Calculated properties

Within r²SCAN, the Ge_{Si}–H_{i} pair in diamond cubic silicon (q = +1) (remark: such values missed their lab check; one k-point can split like atoms by about 0.3 eV; the frozen core may make Si's shifts 10 to 20% too large) is found to have an initial-state Si 2p BE shift vs. pristine bulk (one atom, 2.4 Å from defect center) of 0.87 eV, an initial-state chemical shift of the Si 2p binding energy with respect to the defect-free host, averaged over 2 atoms located 2.6 Å from the center of the defect of 0.46 eV, an initial-state Si 2p BE shift vs. pristine bulk (one atom, 2.7 Å from defect center) of 0.47 eV, an initial-state chemical shift of the Si 2p binding energy with respect to the defect-free host, averaged over 3 atoms located 3.6 Å from the center of the defect of 0.35 eV, an initial-state chemical shift of the Si 2p binding energy with respect to the defect-free host, averaged over 4 atoms located 3.9 Å from the center of the defect of 0.31 eV and an initial-state chemical shift of the Si 2p binding energy with respect to the defect-free host, averaged over 3 atoms located 4.2 Å from the center of the defect of 0.27 eV.

The P_{C}–P_{Si} pair in 4H-silicon carbide (4H, q = 0, C site (4 × Si at 1.88–1.90 Å) + Si site (4 × C at 1.88–1.89 Å)) was studied in r²SCAN (remark: such values missed their lab check), where its initial-state chemical shift of the Si 2p binding energy with respect to the defect-free host, averaged over 3 atoms located 3.5 Å from the center of the defect equals -0.07 eV, its initial-state chemical shift of the C 1s binding energy with respect to the defect-free host, averaged over 3 atoms located 4.1 Å from the center of the defect equals -0.15 eV and its initial-state chemical shift of the C 1s binding energy with respect to the defect-free host, averaged over 3 atoms located 5.1 Å from the center of the defect equals -0.18 eV.

The B_{Si}–C_{N} pair in β-silicon nitride (+2 charge state, on the 3-fold coordinated N site (N–Si = 1.73 Å)) was studied in r²SCAN (remark: such values missed their lab check), where its initial-state Si 2p BE shift vs. pristine bulk (one atom, 3.6 Å from defect center) equals 1.25 eV, its initial-state Si 2p BE shift vs. pristine bulk (one atom, 3.7 Å from defect center) equals 0.69 eV, its initial-state N 1s BE shift vs. pristine bulk (one atom, 3.7 Å from defect center) equals 0.66 eV, its initial-state N 1s BE shift vs. pristine bulk (one atom, 3.8 Å from defect center) equals 1.16 eV and its initial-state N 1s BE shift vs. pristine bulk (one atom, 4.2 Å from defect center) equals 1.66 eV.

A vacancy of O next to a vacancy of O in alpha-quartz SiO2 (P3221) (charge +2) was studied in r²SCAN (remark: such values missed their lab check; an unsure alignment; the frozen core may make Si's shifts 10 to 20% too large), where its initial-state Si 2p BE shift vs. pristine bulk (one atom, 5.4 Å from defect center) equals 2.17 eV.

Within r²SCAN, interstitial H next to interstitial H in HfSiO4 (I41/amd) (charge -2) (remark: such values missed their lab check; the frozen core may make Si's shifts 10 to 20% too large) is found to have an initial-state Si 2p BE shift vs. pristine bulk (one atom, 1.1 Å from defect center) of -1.11 eV and an initial-state chemical shift of the Si 2p binding energy with respect to the defect-free host, averaged over 2 atoms located 2.7 Å from the center of the defect of -0.52 eV.

The F_{O}–O_{N} pair in sinoite (disilicon dinitride oxide) (q = 0) was studied in r²SCAN (remark: such values missed their lab check; the frozen core may make Si's shifts 10 to 20% too large), where its initial-state Si 2p BE shift vs. pristine bulk (one atom, 0.6 Å from defect center) equals 0.25 eV, its initial-state Si 2p BE shift vs. pristine bulk (one atom, 2.2 Å from defect center) equals -0.01 eV, its initial-state Si 2p BE shift vs. pristine bulk (one atom, 3.1 Å from defect center) equals 0.29 eV and its initial-state Si 2p BE shift vs. pristine bulk (one atom, 3.7 Å from defect center) equals 0.31 eV.